Calculated properties

MACE-MPA-0 (machine-learned potential) run on HfNb4MoN6 [R3], substitutional Bi impurity at the Hf site (Bi_Hf), 1/4 substitution finished: substitutional energy = 6.8 eV